Simulation summary

MoW₂Ta (space group Immm, #71) was studied in r²SCAN, where its density of states within about 0.4 eV of the Fermi level equals 0.410 states/eV per atom.